compound  symmetry  method  result
Mg2Sc2O5  Cmcm  DFT (r2SCAN)  mass density 3.88 g/cm^3; formation energy ΔE_cp relative to the most competing phases 71 meV atom⁻¹; cohesive energy per atom 6.25 eV per atom
Ga3S7  Pc  r2SCAN+rVV10  mass density 3.07 g/cm^3; formation energy ΔE_cp relative to the most competing phases 21 meV atom⁻¹; cohesive energy per atom 3.65 eV per atom
Cu2 Ge1 O5 Pd1  Cmc21  DFT (r2SCAN)  mass density 6.75 g/cm^3; formation energy ΔE_cp relative to the most competing phases 51 meV atom⁻¹; cohesive energy per atom 4.37 eV per atom; N(E_F) 0.06 per eV per atom
Fe4 I6 S1  C2  r2SCAN+U+rVV10  mass density 4.27 g/cm^3; formation energy ΔE_cp relative to the most competing phases 70 meV atom⁻¹